1. aqueous dissociation ([Fe(NH3)2(H2O)4]^2+ = [Fe(NH3)2(OH)(H2O)2]^+ + H2O + H^+): ωB97M-V/SMD//B3LYP-D4 with no outer waters and a literature proton hydration energy (remark: this method missed its lab check; the method's mean absolute error on like measurements is 4.1 log units) pKa at 25 °C 7.4, standard Gibbs energy of reaction at 25 °C 42.0 kJ/mol
2. CuAu-type In0.5Ga0.5As, Ti dopant on a Ga site, In and Ga in alternate (001) planes (the real alloy is mostly random), charge +1, atom: In with 4 As at 2.62 to 2.67 Å, 4.2 Å from the defect: PBEsol ΔSCF on r2SCAN geometries (remark: such values missed their lab check, which had only other elements; one k-point can split like atoms by about 0.3 eV) core-level In 3d binding-energy shift (relative to the perfect crystal) 0.21 eV
3. gaseous tris(dimethylamido)bismuth (Bi(NMe2)3), C atom (bonded to 3 H and N; one of 6 alike), isolated-molecule calculation: RPBE ΔSCF on r2SCAN+rVV10 geometries (remark: its lab check passed, but lacked some of these elements) core-level C 1s binding energy (from the vacuum level, calibrated to one measured line) 290.69 eV, core-level C 1s binding-energy shift (relative to C bonded to 4 H in gaseous CH4) -0.16 eV
4. hydroxylated monoclinic ZrO2(-111), with 4.5 bridging OH per nm², C atom (in C2H5S; bonded to 3 H and C) of the adsorbed product of the step OH* + EtSH → SEt* + H2O, coverage 0.75 per nm²: PBEsol ΔSCF on r2SCAN+rVV10 geometries (remark: not checked against measurements; the product may have lower forms) core-level C 1s binding-energy shift (relative to C bonded to 3 H and C in gaseous EtSH) -1.72 eV
5. B2 ScIr (Pm-3m): RPBE + Boltzmann transport with electron-phonon scattering (remark: the same calculation in r2SCAN missed its lab check; may not be converged) phonon-limited resistivity at 295 K 3.39 μΩ cm, electron mean free path at 295 K, as ρλ over the phonon-limited resistivity 76.6 nm
6. reaction Ru(acac)3(g) + 3/4 (CH3)3CNH2(g) → Ru(s) + 57/8 C2H4(g) + 3 CO2(g) + 3/4 HCN(g), acac: acetylacetonate: RPBE//rev-vdW-DF2 (remark: this method missed its lab check, putting depositions too far uphill) electronic reaction energy 3.28 eV, reaction free energy with each gas at 1 bar (200 °C) -4.25 eV, reaction free energy with each gas at 1 bar (300 °C) -5.66 eV, reaction free energy with each gas at 1 bar (400 °C) -7.05 eV
7. gas-phase reaction AlMeCl2(OH2) → AlMeCl2 + H2O: PBE0-D3(BJ) Al-O distance to the leaving ligand in the reactant 1.979 Å, total Wiberg-Mayer bond order to the leaving ligand 0.33, relaxed force constant of the bond that breaks 103 N/m, Bader charge on the leaving ligand in the reactant 0.00 e, electronic dissociation energy to unrelaxed fragments 126 kJ/mol
8. TiN/Al0.67Sc0.33N/TiN stack in short circuit ((0001)-oriented wurtzite film, Ti-terminated (111) electrodes), 8 cation planes thick, ordered alloy with zigzag chains of the rarer cation, rock-salt TiN strained to fit the film, single domain, with 1/3 N added for each outermost cation at its top interface, polarized away from the top interface, at the interface that the polarization points away from: r2SCAN+rVV10 (remark: not checked against measurements; the electrode is strained by up to 5.6%; an interface reacted) distance from the film's outermost cations to the electrode's first plane 2.48 Å, buckling of the electrode's first plane 0.04 Å, Bader charge of the nearer half of the electrode 11.06 e/nm², mean Bader charge of the film's outermost N -1.94 e, greatest height of the film's N beyond its outermost cations 1.32 Å
9. zircon (ZrSiO4), Al dopant on a Si site: r2SCAN with HSE06 band edges + a polaron self-interaction correction (remark: the host's gap may be too narrow; this method missed its lab check) transition level above valence band (0/-1) 1.02 eV, transition level below conduction band (0/-1) 5.42 eV
10. the reaction Ru(CH3C(O)CC(CH3)O)(acac)* → Ru(acac)* + CH3C(O)CC(CH3)O* on Al-terminated RuAl(100), acac: acetylacetonate: harmonic transition-state theory on rev-vdW-DF2 (remark: this method missed its lab check on barriers; the barrier may be far too high, as the path may not begin at the reactant's lowest pose) log10 of the forward rate constant in s⁻¹ (200 °C) -13.0, log10 of the forward rate constant in s⁻¹ (300 °C) -8.2, log10 of the forward rate constant in s⁻¹ (400 °C) -4.8, log10 of the backward rate constant in s⁻¹ (300 °C, per site at unit coverages) -4.9
11. orthorhombic TiNiSi (Pnma), r2SCAN structure, axes b < a < c: DFT (PBEsol) mean Fermi velocity 2.23 ×10⁵ m/s
12. the gas-phase reaction SiMe3Cl → SiMe2Cl + Me: a collision-limit estimate on ωB97M(2)//PBE0-D3(BJ) (remark: not checked against measurements) log10 of an upper bound on the high-pressure rate constant in s⁻¹ (200 °C) -24.6, log10 of an upper bound on the high-pressure rate constant in s⁻¹ (300 °C) -17.0, log10 of an upper bound on the high-pressure rate constant in s⁻¹ (400 °C) -11.7